First-principles data

compound, symmetry, theory, remark, result
E-phase Mg₃Cr₂Al₁₈, -, DFT-r2SCAN, -, mean spins with what they induce (Cr) 1.44 μB
Ti3SnH, Pm-3m, DFT-r2SCAN, -, mean spins with what they induce (Ti) 0.46 μB
Sr₃TiTaO₇, Imm2, DFT-r2SCAN, -, mean spins with what they induce (Ti) 0.68 μB
iridium(V) fluoride (IrF₅), C2/c, r2SCAN+rVV10, -, mean spins with what they induce (Ir) 2 μB
TlMnZrF₇, Cmcm, r2SCAN+U, -, mean spins with what they induce (Mn) 5 μB
Hf₂TiPtN, P4/mmm, DFT-r2SCAN, -, mean spins with what they induce (Ti) 0.29 μB
SrEuAg₂Te₂F₂, P4mm, r2SCAN+U, -, mean spins with what they induce (Eu) 6.99 μB
C15 CaNi₂, Fd3̄m, DFT-r2SCAN, -, mean spins with what they induce (Ni) 0.19 μB
Na₂AgMnF₈, Cmmm, r2SCAN+U, -, mean spins with what they induce (Ag) 1 μB; mean spins with what they induce (Mn) 3 μB
EuIrSi₃, I4mm, r2SCAN+U, -, mean spins with what they induce (Eu) 6.9 μB
BaEu(OH)₂Cl₂, P3m1, r2SCAN+U, -, mean spins with what they induce (Eu) 6.99 μB
Ti2PdAu, P4/mmm, DFT-r2SCAN, -, mean spins with what they induce (Ti) 0.97 μB
orthorhombic neodymium ferrite, -, DFT-r2SCAN, -, mean spins with what they induce (Fe) 4.71 μB
CaVF₅, P2₁/c, r2SCAN+U, -, mean spins with what they induce (V) 2 μB
NH4Ti(C2O4)2·2H2O, P6422, r2SCAN+U+rVV10, -, mean spins with what they induce (Ti) 1 μB
C₂₄H₃₄CoN₂O₁₀, P1̄, r2SCAN+rVV10, -, mean spins with what they induce (Co) 3 μB
Ti₂MnSi₂, P4/mbm, DFT-r2SCAN, -, mean spins with what they induce (Mn) 2.16 μB
Mo2CoRh, Pmmm, DFT-r2SCAN, -, mean spins with what they induce (Co) 1.03 μB
potassium trifluoromanganate (KMnF₃), Imma, r2SCAN+U, -, mean spins with what they induce (Mn) 5 μB
Na₂Mn₂Br₇, C2/m, r2SCAN+U+rVV10, -, mean spins with what they induce (Mn) 4.5 μB
Sc₂MnPtC, P4/mmm, DFT-r2SCAN, -, mean spins with what they induce (Mn) 2.9 μB
Ta₃Nb₄Co₆, R3̄m, DFT-r2SCAN, -, mean spins with what they induce (Co) 0.87 μB
TaV₂Al, P4/mmm, DFT-r2SCAN, "With all its spins parallel, the crystal lies 170 meV per spin above this order in r2SCAN, which is far less than in the model. So its spins don't follow the model, and none of these values can be relied on; may be wrong, to judge by measurements", mean spins with what they induce (V) 2 μB
SrCuIrO₆, C2, DFT-r2SCAN, -, mean spins with what they induce (Ir) 2 μB